Simulation summary

r2SCAN run on Dy4RhIn [F-43m] finished: absorption cross section per unit volume of a small sphere in water from 400 to 700 nm = 15 μm²/μm³, absorption cross section per unit volume of a small sphere in water from 700 to 1350 nm = 5.8 μm²/μm³
r2SCAN run on NdMg [Pm-3m] finished: absorption cross section per unit volume of a small sphere in water from 400 to 700 nm = 19 μm²/μm³, absorption cross section per unit volume of a small sphere in water from 700 to 1350 nm = 4.8 μm²/μm³